We ran an independent-particle absorption spectrum with spin-orbit coupling (r2SCAN, with HSE06's shift) on MgBe7Te8 (space group C2, monoclinic) (gap: HSE06, wavelength: 635, thickness: 500) and found that its calculated optical absorption edge minus bandgap (with SOC) is 1.25 eV, its refractive index at 635 nm including spin-orbit coupling is 2.70 and its double refraction at a wavelength of 635 nm with spin-orbit effects included is 0.004.